tetragonal ZrSiS (P4/nmm), point defect Ti_Zr, -2.4% (001) epitaxial strain, dopant fraction 1/8 | HSE06 | calculated gap between the highest occupied and lowest unoccupied levels: 0.000 eV
trigonal CdHgTe₂ (P3m1), point defect Au_Hg, 1 of 9 replaced | SCAN | calculated gap between the highest occupied and lowest unoccupied levels: 0.000 eV
trigonal InGa₃Te₂Se₂ (P3m1), point defect In_Te× (next to 3 Ga), calculated in a cell of 32 atoms | PBE+D3 | calculated gap between the highest occupied and lowest unoccupied levels: 0.000 eV
SnSi3Ge4 (P3m1) | LDA | calculated gap between the highest occupied and lowest unoccupied levels: 0.000 eV
rock-salt ScN (Fm-3m) | PBEsol | calculated gap between the highest occupied and lowest unoccupied levels: 0.082 eV
In4Al2P3Sb3 (P3m1) | HSE06 | calculated gap between the highest occupied and lowest unoccupied levels: 0.174 eV
rhombohedral SnSi₅N₈ (R-3m), point defect V_N× (next to 4 Si), calculated in a cell of 28 atoms | mBJ | calculated gap between the highest occupied and lowest unoccupied levels: 0.745 eV
monoclinic HfS₃ (P2₁/m), point defect I_S (site 1 of 3), 16.7% I-doped, under +1.5% (001) epitaxial strain | r2SCAN | calculated gap between the highest occupied and lowest unoccupied levels: 0.000 eV